DFT results

formula; symmetry; functional; remark; result
Sc2SbO2; I4/mmm; r2SCAN+rVV10; -; plasma frequency anisotropy ω_p,mid/ω_p,max along the principal axes 1
GaTeCl; Cmc21; r2SCAN+rVV10; -; magnetization M 0.00 μB/atom
Bi(OH)F2; Cc; r²SCAN; -; E_form -1.89 eV atom⁻¹
HgNbVO6; C2/m; r2SCAN, of the electrons alone; -; "birefringence 0.064; n 2.198"
TeIBr; P21/m; optB86b-vdW; -; "crystallographic density D_x 5.31 g/cc; decomposition energy (negative if stable) 30 meV per atom"
CoTeCl; C2/m; r2SCAN+rVV10; -; "frequency of the lowest Γ-point optical mode 101 cm⁻¹; frequency of the highest optical mode at the Γ point (LO–TO splitting included) 287 cm⁻¹"
YRhB4; Cmmm; r²SCAN; -; average volume per atom 10.2 Å3/atom
β′-AgZn; Pm-3m; r²SCAN; -; "crystallographic density D_x 9.26 g/cc; decomposition energy (negative if stable) 16 meV per atom; electronic DOS g(E_F) 0.23 per eV per atom"
ordered Cs0.5Rb0.5ClF; I4mm; r²SCAN; -; average volume per atom 26.9 Å3/atom
Zr3SnN; P63/mmc; PBE; -; magnetization M 0.00 μB/atom
Ca5P8; C2/m; r²SCAN; -; E_form -1.08 eV atom⁻¹
RbMgAs; P4/nmm; HSE06; -; computed bandgap energy 1.78 eV
B2 CaCd; Pm-3m; r2SCAN, from the optical spectrum; -; plasma frequency ω_p of the free electrons 6.47 eV
CaPtSn; Pnma; r2SCAN+rVV10; -; "crystallographic density D_x 8.87 g/cc; decomposition energy (negative if stable) -84 meV per atom; cohesive energy per atom 4.93 eV atom⁻¹; electronic DOS g(E_F) 0.38 per eV per atom"
BaAgCuGeSe4; I-4; r²SCAN; -; average electron effective mass 0.18 m₀
Na5SbS4I2; Amm2; DD-RSH-CAM with spin-orbit coupling; -; computed difference between the lowest direct and fundamental band gaps (E_dir − E_g) in DD-RSH-CAM 0.16 eV
LiMg2InS4; P2/m; r²SCAN; -; computed bandgap energy 0.82 eV
SrGe3; Pm-3m; r²SCAN; -; "crystallographic density D_x 5.71 g/cc; decomposition energy (negative if stable) 348 meV per atom; cohesive energy per atom 3.44 eV atom⁻¹; electronic DOS g(E_F) 0.17 per eV per atom"
Tl2Ag2ThTe4; C2/m; r2SCAN+rVV10; without LO-TO splitting; highest optical phonon frequency at Γ 140 cm⁻¹
Rb2NaScF6; Fm-3m; r2SCAN+rVV10; -; E_form -3.63 eV atom⁻¹
CdTl6Sb; Fm-3m; r²SCAN; -; "crystallographic density D_x 10.30 g/cc; decomposition energy (negative if stable) 88 meV per atom; cohesive energy per atom 1.97 eV atom⁻¹; electronic DOS g(E_F) 0.52 per eV per atom"
sodium hydrogen selenide (NaHSe); P21/m; r²SCAN; -; average volume per atom 19.3 Å3/atom
ErAu4; I4/m; r²SCAN; -; "crystallographic density D_x 16.89 g/cc; decomposition energy (negative if stable) -23 meV per atom; electronic DOS g(E_F) 0.28 per eV per atom"
potassium cyanate (KOCN); Ima2; r2SCAN, of the electrons alone, at long wavelengths; -; "birefringence 0.128; n 1.528"